With HSE06 hybrid DFT, we obtain for Zn3SnO2N2 in Pm a calculated Eg of 0.8 eV. With r²SCAN+rVV10, we obtain for stannite InZn2CuS4 a mean atomic volume of 20 A^3/atom. With GGA-PBE, we obtain for Au2Mg2Ba in I4/mmm an E_f of -0.6 eV atom⁻¹. Calculations on GaScI6 in R3 with r²SCAN+rVV10 yield a theoretical density of 4.92 g/cm³, a formation energy with respect to competing phases of 62 meV atom⁻¹ and an atomization energy per atom of 2.92 eV atom⁻¹. With r2SCAN meta-GGA, we obtain for ScCe2B6C3 in P6/mmm a bulk elastic modulus of 176 GPa. With GGA-PBE, we obtain for Dy3Re2B10 in P2/m a theoretical density of 9.93 g/cm³, a formation energy with respect to competing phases of 79 meV atom⁻¹ and a density of states at the Fermi level of 0.19 per eV per atom. With r²SCAN+U, we obtain for MnLi3Br2Cl3 in Pm (remark: the magnetic order is undecided) a net spin moment of 0.6 μB/atom. Experiment gives TbSF (P4/nmm) a density of 7.04 g/cm³ (tetragonal PbFCl type, X-ray density). With GGA-PBE, we obtain for TbSF in P4/nmm a theoretical density of 6.99 g/cm³ and a formation energy with respect to competing phases of -10 meV atom⁻¹.